compound; symmetry; method; volume [Å³/atom]
orthorhombic Sn2BaF11; Cmmm, no. 65; r2SCAN meta-GGA; 18.9
orthorhombic Al3Cu2Ca3; Pnma, no. 62; r2SCAN meta-GGA; 22.1
La2Rh3Ir3B4; P2/m; r2SCAN meta-GGA; 13.8
rhombohedral In2Zn2Mg2Ca; R-3m, no. 166; r2SCAN meta-GGA; 22.9